DFT results

r2SCAN+rVV10 gives a surface Mo atom (bonded to 10 Mo, and to Si of the adsorbate; level with the adsorbate-free surface's top heavy atom; one of 2 alike) beside the adsorbed product of the step SiMe3* → SiMe2* + Me* (earlier: SiMe3(NMe2) dissociates at its bond to NMe2) on bare (110)-oriented molybdenum surface (areal coverage of 0.89 per square nanometer) (remark: the product may have lower forms) a shortest bond length Mo-Mo of 2.65 Å, a longest bond length Mo-Mo of 3.21 Å and a bond length Mo-Si (to the adsorbate) of 2.51 Å.
transition-state theory on PBEsol with r2SCAN+rVV10's prefactor predicts that an isolated Au adatom on one pseudomorphic Au layer grown on Ru(0001) (remark: not checked against measurements; the added element's arrangement is assumed; only a scale, as the barrier is under 3 kT) has a rate per path of hopping in the easiest direction (100 °C) of 5.6e+10 s⁻¹, a rate per path of hopping in the easiest direction (250 °C) of 1.3e+11 s⁻¹ and a rate per path of hopping in the easiest direction (400 °C) of 2.1e+11 s⁻¹.
transition-state theory on rev-vdW-DF2//r2SCAN+rVV10 gives tris(cyclopentadienyl)lanthanum adsorbed on a-SiO$_2$ (4.1 OH/nm²) (10 Pa gas pressure, 1.45 nm² cell) (remark: not checked against measurements; one patch of a glass that a learned potential made; the slab has a lower form) a log10 of the equilibrium fractional coverage by the intact molecule, ignoring reactions (250 °C) of -1.5.
r2SCAN ΔSCF predicts that a Ga atom (with a share of the trapped electrons; neighbours O at 1.90, 1.90, 1.92 and 2.25 Å; nearest metal Ga at 2.48 Å; 1.78 Å from the defect) at an O vacancy (charge 0; the missing O was bonded to 4 Ga; nearest metals Ga at 1.5 Å, Ga at 1.8 Å, Ga at 2.3 Å, Ga at 2.3 Å and Ga at 3.4 Å) in amorphous form of Ga$_2$O$_3$ (remark: not checked against measurements; a learned potential made the glass) has a core-level Ga 2p binding-energy shift (relative to its element's mean in the defect-free film) of -0.62 eV.
RPBE predicts that a single Co adatom at a close-packed step of Cu(100) has an energy at the step's foot relative to the terrace of -0.410 eV.
LAK on r2SCAN geometries predicts that an In atom (bonded to 6 O; 3.65 Å from the defect) at an O vacancy holding one H (charge -1; as H on metal; the missing O was bonded to 2 In and 2 Zn; nearest metals Zn at 1.8 Å, In at 2.0 Å, In at 2.3 Å, Zn at 2.4 Å and Zn at 3.3 Å) in a-InZnO (In:Zn = 1:3) (remark: such values missed their lab check, which had only other elements; a learned potential made the glass; it may ionize in a larger cell; metals trap two of the electrons, and in HSE06 such forms are almost never as stable as charge +1) has a quadrupole coupling C_Q of ¹¹⁵In of 111 MHz.
r2SCAN+rVV10 gives WCl$_5$ adsorbed on a bare CoSi$_2$(111) slab with a Si-Co-Si surface trilayer (molecular adsorption, coverage 0.91 nm⁻²) (remark: at best metastable, as a reacted form is lower in r2SCAN+rVV10) a shortest bond from adsorbate W to surface Si of 2.87 Å, a shortest bond from adsorbate W to surface Co of 2.44 Å, a shortest bond from adsorbate Cl to surface Si of 2.16 Å and a largest change in W-Cl bond length on adsorption of 0.266 Å.
ωB97M-V//ωB97X-D3(BJ) predicts that SnH$_2$F$_2$⁻(g) → SnH$_2$F(g) + F⁻(g) (remark: not checked against measurements) has a dissociation energy at 0 K of 2.58 eV.
r2SCAN+rVV10 gives the ligand transfer F* + Hhfac → hfac* + HF, which hands hfac to the added Hf atom (originally bonded to 6 F) on HfF$_4$(100) with one added HfF$_4$ unit (periodic surface cell, 1.52 nm² in area) (remark: not checked against measurements) an adsorption energy before reaction (negative if bound) of -1.32 eV, a reaction energy (from the separated reactants to the adsorbed products, before desorption) of -0.85 eV and a reaction energy (from the separated reactants to the separated products, in the surface's lowest form found) of -0.67 eV.
DFT (r2SCAN) predicts that the (11$\bar{2}$1) symmetric tilt boundary about the [1$\bar{1}$00] axis in hexagonal close-packed Hf (remark: not checked against measurements) has a work of separation to the crystal's plain, relaxed faces of 3.79 J/m² and a work of cleaving the perfect crystal on the boundary's planes of 4.21 J/m².
rev-vdW-DF2 predicts that atomic P on the Si-terminated C54-TiSi2(111) surface (axes a < b < c, 1.5 P atoms/nm², most stable site) (remark: this method missed its lab check on pure metals; the clean surface is partly reconstructed) has an adsorption energy (P taken from gaseous PH3 minus 3/2 H2, negative if exothermic) of -0.90 eV.
HSE06 at r2SCAN's lattice gives a nitrogen interstitial adjacent to a phosphorus dopant on a silicon site ($\mathrm{N_{i}}$–$\mathrm{P_{Si}}$) in 4H-carborundum (4H polytype, charge state 0, point group Cs) a bond length N-C (at the defect) of 1.415 Å and a bond length P-N (at the defect) of 1.567 Å.